Simulation summary

Compound; Space group; System; Theory; Remark; Result
AlAs2Ga6P5; Cm; neutral vacancy on the arsenic sublattice (site 1 of 2), 42-site supercell; HSE; -; "average outward breathing displacement of the defect's nearest neighbours -0.178 Å; max. displacement of host atoms 0.527 Å"
CsF3Sr; P4/mbm; neutral vacancy on the fluorine sublattice (2-fold site), 30-site supercell; HSE; -; "calculated max. energy gap near EF 6.232 eV; calculated occupied-unoccupied gap 1.181 eV; M_tot per cell 1 μB; largest local magnetic moment (spin contribution) 0.027 μB"
AgAuLa3; Cmcm; -; BEEF-vdW; -; enthalpy of formation -0.42 eV atom⁻¹
Ir2LaO6; P-31m; -; SOGGA; -; enthalpy of formation -1.49 eV atom⁻¹
Hf2CrMn3; R-3m; neutral Cr vacancy, 24-atom cell; r²SCAN; doubtful; "average DOS within approximately ±0.4 eV of the Fermi level 0.805 states/eV per atom; spin polarisation of the electronic states near the Fermi level -19.96 %; M_tot per cell 15.14 μB; largest local magnetic moment (spin contribution) 2.294 μB"
Hf2TiSe6; P-31m; -; rVV10; -; "C44 11.44 GPa; ν (Hill average) 0.241"
Ta2WMo6; -; (100) film, about 12 Å thick (on the ordered crystal's own axes), with Co for the outermost Mo; r²SCAN; -; workfunction 4.48 eV
Br3NiRb; P6_3/mmc; (10-10) slab, 6.3 Å thick film; HSE; not the ground state; largest local magnetic moment (spin contribution) 1.649 μB